trigonal ordered Cd₀.₅Zn₀.₅S in #156
functional: MACE-MPA-0 (machine-learned potential)
volume: 23.1 Å³ per atom

GaAlAsSb in R3m, +1% biaxial strain in the (0001) plane
functional: PBE
volume: 27.1 Å³ per atom

cubic Ba₂AlTaO₆ in #225
functional: PBE
mean electron mass: 0.88 electron masses

monoclinic HfCl₄ in #13
functional: LDA
calculated band gap: 3.58 eV